Computed values

With HISS+SOC, we obtain for BaSnV2O8 (P-3m1) a calculated E_gap of 5.88 eV.

Calculations on Zn2SSe (R3m) ((0001) biaxial strain, ε = +1%) with r2SCAN-L yield a calculated E_gap of 1.73 eV.